| crystal | space group | case | theory | remark | result |
|---|---|---|---|---|---|
| a-InGaZnO (In:Ga:Zn = 4:2:3) | - | O atom (bonded to 2 In and 1 Zn; 3.88 Å from the defect) at interstitial H (charge +1; as a hydroxyl; nearest metals Zn at 2.3 Å, Zn at 2.4 Å, In at 2.7 Å, In at 2.8 Å and Ga at 2.9 Å) | DFT (r2SCAN) | such values missed their lab check; a learned potential made the glass; the structure isn't a minimum in HSE06; includes a lasting rearrangement of the glass | ¹⁷O quadrupole coupling constant (C_Q) 5.87 MHz; EFG asymmetry parameter η 0.41 |
| gas-phase reaction SbH2(NMe2) → SbH3 + MeN=CH2 | - | - | r2SCAN-D4//PBE0-D3(BJ) | not checked against measurements | H_TS − H_reactants at 298 K, single step 267.4 kJ/mol |
| free pair of neutral zinc atoms | - | lowest electronic state found | scalar-relativistic r2SCAN | - | energy of the next electron configuration found above the lowest at 1.3 Å separation 0.32 eV; energy of the next electron configuration found above the lowest at 1.4 Å separation 0.03 eV; energy of the next electron configuration found above the lowest at 1.5 Å separation 0.23 eV; energy of the next electron configuration found above the lowest at 1.6 Å separation 0.47 eV; energy of the next electron configuration found above the lowest at 1.8 Å separation 0.89 eV |
| parallel bilayer of Bi2Se3 on InSe sliding from AbbA BcAbC to AbbA CaBcA stacking | - | sites lettered from the bottom, anions in capitals, strained to a common lattice | rev-vdW-DF2 | not checked against measurements; sensitive to the choice of valence shells | interlayer binding energy (in AbbA CaBcA stacking) 17.43 meV/Å²; sliding barrier (out of AbbA CaBcA stacking) 24.86 meV per unit cell; sliding barrier per area (out of AbbA CaBcA stacking) 1.713 meV/Å²; sliding barrier (out of AbbA BcAbC stacking) 20.76 meV per unit cell; peak interlayer shear stress (out of AbbA CaBcA stacking) 358 MPa |
| interstitial O in amorphous In-Ga-Zn-O with an In:Ga:Zn atomic ratio of 5:1:3 | - | at a site where it rests at charge 0 as a peroxide ion, with O bonded to Zn at 2.02 Å, Zn at 2.03 Å, In at 2.40 Å, and O bonded to In at 2.13 Å, In at 2.14 Å | DFT (r2SCAN) | a learned potential made the glass; not checked against measurements, and a related check on crystals missed; a single hole may be bound too weakly; one site in one model; includes a lasting rearrangement of the glass | effective correlation energy U -0.20 eV |
| lithium | Fm-3m | r2SCAN structure | r2SCAN + Boltzmann transport with a constant mean free path | this method missed its lab check | ordinary R_H (295 K, B → 0) -1.23 ×10⁻¹⁰ m³/C |
| CH3N(CH)CH(ads) → CH3NCH(ads) + CH(ads) on Mo(110) | - | - | optB88-vdW//rev-vdW-DF2 | the same calculation in rev-vdW-DF2 missed its lab check | activation energy (E_a) relative to the adsorbed reactant state 0.65 eV |
| Ru | P63/mmc | jump of one solute W atom into a neighboring Ru vacancy, 2.7 Å jump with fractional vector 1, 1, 0 | PBEsol + a wind-force scattering model | the same calculation in r2SCAN missed its lab check; its sign is often wrong in transition metals | K (= Z*_w·ρ, j ∥ jump direction, negative along the electron flow) 145 μΩ-cm |
| interstitial H near the amorphous-SiO2-on-amorphous-InGaZnO4 interface (model 2) | - | 5.0 Å into the amorphous InGaZnO4 from interface 1, bonded to 1 O at charge +1, bonded to 2 In at charge -1 | TASK | one site in one model; shallow levels aren't counted | lowest-formation-energy charge state across the whole amorphous InGaZnO4 band gap 1 e |
| the gas-phase dissociative electron attachment e⁻ + HfF4(NHMe2) → HfF3(NHMe2)⁻ + F | - | - | B2GP-PLYP-D3(BJ)//ωB97X-D3(BJ) | not checked against measurements | 0 K thermochemical threshold energy 6.52 eV |
| oxidative addition Ru(CO)3(g) + H2O(g) → RuH(OH)(CO)3(g) | - | - | transition-state theory with Eckart tunneling on ωB97M-V//ωB97X-D3(BJ) | this method missed its lab check on rates; overstated, as the saddle lies below the reactants; may be far slower at low pressure | log₁₀ of the rate coefficient in cm³ molecule⁻¹ s⁻¹ at 100 °C in the high-pressure limit -13.2; log₁₀ of the rate coefficient in cm³ molecule⁻¹ s⁻¹ at 200 °C in the high-pressure limit -13.2; log₁₀ of the rate coefficient in cm³ molecule⁻¹ s⁻¹ at 300 °C in the high-pressure limit -13.2; log₁₀ of the rate coefficient in cm³ molecule⁻¹ s⁻¹ at 400 °C in the high-pressure limit -13.2 |
| the gas-phase dissociative electron attachment e⁻ + SbCl2Br → SbCl2 + Br⁻ | - | - | B2GP-PLYP-D3(BJ)//ωB97X-D3(BJ) | not checked against measurements | 0 K thermochemical threshold energy -0.44 eV |
| SiO2-covered Si(111) | - | Si atom (bonded to 4 Si at 2.31 to 2.54 Å; 2.5 Å from the defect's centre; 1.6 Å into the Si from the interface) at interstitial H (charge -1; 0.6 Å into the amorphous SiO2 from the interface) in a stack | PBEsol ΔSCF on HSE06 geometries | atoms' shifts narrowly missed their lab check; one small model of the interface; the frozen core made Si's shifts 12% too large in test molecules | Si 2p core-level shift (CLS) referenced to the same atom in the defect-free cell -1.10 eV; Si 2p core-level shift in the initial-state approximation, with respect to the same atom in the absence of the defect -1.03 eV; Si 2p chemical shift due to final-state effects, relative to the same atom in the defect-free system -0.07 eV |
| copper | Fm-3m | suspended (100)-oriented film, 5.01 nm in thickness,, 28 atomic layers, 300 K, current along [011] | PBEsol on rescaled r2SCAN geometries | not checked against measurements | ballistic conductance per unit width at E − E_F = -0.2 eV 73.3 G₀/nm; ballistic conductance per unit width at E − E_F = -0.1 eV 74.1 G₀/nm; ballistic conductance per unit width at E − E_F = +0.1 eV 76.6 G₀/nm; ballistic conductance per unit width at E − E_F = +0.2 eV 76.8 G₀/nm |
| tungsten trioxide | P21/c | Mg in an interstitial position | hybrid DFT (HSE06) | a lower state may be missing; a less sure level; the host's gap is unsure; this method missed its lab check | (2+/+) double donor level above the valence band 2.99 eV; (2+/+) double donor level below the conduction band 0.12 eV |
| SiH2F* dissociation to SiH2* + F* on Ni-terminated δ-Ni2Si(100) (cell axes ordered b < a < c) | - | - | r2SCAN+rVV10//rev-vdW-DF2 | not checked against measurements | ΔE_r (each adsorbed species calculated separately) 1.09 eV |
| gas-phase reaction InCl3 + HCOOH → In(HCOO)Cl2 + HCl | - | - | PBE0-D3(BJ)//ωB97X-D3(BJ) | the same calculation in ωB97M-V missed its lab check on activation energies; the saddle lies below the separated products | ΔH‡ (298 K, singlet path, vs. separated reactants) -4.7 kJ/mol |
| rocksalt mercury telluride | Fm-3m | r2SCAN structure | r2SCAN + Boltzmann transport with a constant relaxation time | this method missed its lab check on Hall coefficients for a constant mean free path; without dispersion, so weakly bound layers or chains may lie too far apart; the lattice has imaginary phonons at 295 K in one or more functionals; the mean Hall coefficient's sign depends on the scattering that is assumed | ordinary R_H (295 K, B → 0) -2.44 ×10⁻¹⁰ m³/C |
| reaction SiCl* + H* → HCl* + Si* on Co/Si-terminated CoSi(100) precovered with 16.2 Si per nm² | - | 1.17 nm² cell | RPBE//rev-vdW-DF2 | the surface itself rearranges; the layer rearranges into a lower form than its reference; the barrier may be far too high, as the path may not begin at the reactant's lowest pose; the layer is metastable | reverse activation energy relative to the separately adsorbed products 0.98 eV |
| β-Si3N4 (0001) facet functionalized with NH2 at 6.0/nm² and NH at 6.0/nm² | - | O atom (in a molecule with no bond to the surface; bonded to H and C; donating an H bond to N) of intact adsorbed acetic acid, coverage 0.67 per nm² | PBEsol ΔSCF on r2SCAN+rVV10 geometries | not checked against measurements | XPS chemical shift of O 1s vs. O bonded to H and C in the free AcOH molecule -3.38 eV |
| gas-phase ligand-exchange reaction HfF4 + AlH3 → HfHF3 + AlH2F | - | - | ωB97X-D3(BJ) | - | reaction entropy ΔS_r (298 K, 1 bar) 24.2 J/(mol K); ΣZPE(products) − ΣZPE(reactants) 2.7 kJ/mol |
| gaseous CoF2(OH)⁺ | - | sextet, cation of: difluoro(hydroxo)cobalt | B2GP-PLYP-D3(BJ)//ωB97X-D3(BJ) | the quartet is spin-contaminated, so the true gap may differ much; a ground state's spin is unsure | E_el(quartet) − E_el(sextet) 0.10 eV |
| O vacancy near the (0001)-oriented 4H-SiC/Al2O3 interface | - | 2.2 Å into the amorphous Al2O3 from interface 2, the C face, (000-1), of 4H-SiC against Al2O3, at a site bonded to 3 Al | HISS | one site in one model; a metastable level in HSE06; includes a wider rearrangement of the stack; the same calculation in HSE06 missed its lab check | ε(+1/0) − E_VBM, 4H-SiC 2.16 eV |
| freestanding ZrO2 membrane with (001) faces and 8 cation layers, derived from the tetragonal P42/nmc polymorph | - | indexed on a 3.6 × 3.6 × 5.2 Å cell, bare | one-shot HSE06 on r2SCAN+rVV10 orbitals and geometries | this method missed its lab check; the k-mesh can miss a band edge | depth of the bulk valence band maximum below the average of the two surface vacuum levels 8.87 eV |
| CdS | P63mc | I2 stacking fault on (0001), under 2% tensile biaxial strain in the plane | PBEsol on r2SCAN geometries | - | potential energy offset for electrons across the fault, cation-face side minus anion-face side -0.113 eV |
| pre-reactive complex for gas-phase ligand exchange between SiBr4 and AlCl3 to form SiBr3Cl and AlBrCl2 | - | singlet | ωB97X-D3(BJ) | - | S − ΣS(free reactants) at 298 K, 1 bar -145.1 J/(mol K); net Hirshfeld charge on the first reactant moiety 0.28 e |
| free-standing (101) slab of polar orthorhombic (Pca21) HfO2 with 8 cation layers | - | polar axis c, 1×2 cell, with 1 × (F⁻ added on the positive face and O replaced by F on the negative face) per 73 Å² cell | one-shot HSE06 on r2SCAN+rVV10 orbitals and geometries | not checked against measurements; the k-mesh can miss a band edge | bulk-referenced electron affinity (positive polarization face) 1.03 eV; electron affinity from the bulk CBM at the negative polar surface 2.51 eV |
| hydroxylated α-cristobalite SiO2(101) (single silanols, 4.9 OH/nm²) | - | N atom (in a molecule with no bond to the surface; bonded to H, N and C; donating an H bond to O) of intact adsorbed benzotriazole, coverage 0.61 per nm² | HSE06 ΔSCF on r2SCAN+rVV10 geometries | not checked against measurements | core-level N 1s binding-energy shift (relative to N bonded to H, C and N in gaseous benzotriazole) -0.18 eV |
| a-InGaO (In:Ga = 1:5) | - | O atom (bonded to 1 In and 2 Ga; 2.70 Å from the defect) at an O vacancy (charge 0; the missing O was bonded to 3 Ga; nearest metals Ga at 1.5 Å, Ga at 1.6 Å, Ga at 2.2 Å, Ga at 3.5 Å and Ga at 3.9 Å) | HSE06 on r2SCAN geometries | such values missed their lab check; a learned potential made the glass | ¹⁷O quadrupole coupling constant (C_Q) 5.90 MHz |
| HfCp(NMe2)3 adsorbed on hydroxylated anatase TiO2(001), with 4.7 terminal OH per nm² | - | coverage 0.78 per nm², reacted: HfC11H24N3 (with H from the surface, on O) | HSE06-D3//r2SCAN+rVV10 | not checked against measurements; the real surface's reconstruction is left out; other products may be lower | reactive adsorption energy from the gas (negative if exothermic) -1.90 eV |
| Al(N(CH3)2)Cl(ad) → AlCl(ad) + N(CH3)2(ad) (γ-TiAl(110) slab, Al termination) | - | - | optB88-vdW//rev-vdW-DF2 | the same calculation in rev-vdW-DF2 missed its lab check | activation energy (E_a) relative to the adsorbed reactant state 0.90 eV |
| cleavage of the Si–O bond in Si(CH3)(OH)2-OSiH3, a molecular model of low-k organosilicate glass, by the H2PO4⁻ ion in water | - | 3 further explicit waters, etchant at 1 mol/L, associative path | ωB97M-V/SMD//B3LYP-D4 | this method missed its lab check | electronic energy of the pre-reaction complex with respect to the separated reactants -55.4 kJ/mol; electronic energy of the first transition state (Si-O bond formation) relative to the separated reactants -4.5 kJ/mol; electronic energy change on forming the intermediate adduct from the isolated reactants -13.5 kJ/mol; E_elec(TS2, Si–O breaking and H transfer) − E_elec(separated reactants) 19.1 kJ/mol; electronic energy of the post-reaction complex with respect to the separated reactants -46.4 kJ/mol |